Computed values

| formula | symmetry | method | electronic density of states near the Fermi level (within about 0.2 eV) [states/eV per atom] | Fermi-surface average of v_F [10⁵ m/s] | direction-averaged ω_p [eV] | intraband plasma frequency ω_p (E ∥ ab) [eV] | intraband plasma frequency ω_p (E ∥ c) [eV] | ρ_0λ averaged over transport directions [10⁻¹⁶ Ω m²] |
|---|---|---|---|---|---|---|---|---|
| TiIn3 | I4/mmm | DFT-r2SCAN | 0.479 | 4.762 | 3.951 | 4.070 | 3.701 | 17.39 |